Formula & System & Theory & Remark & Desorption energy [eV] \\
\hline
otherwise clean GaAs(111)A-2×2 & reaction H* → H(g) (desorption of a radical) at a surface Ga atom, a neighbouring As bears nothing, 1.66 nm² cell & RPBE//r2SCAN+rVV10 & not checked against measurements & 1.78 \\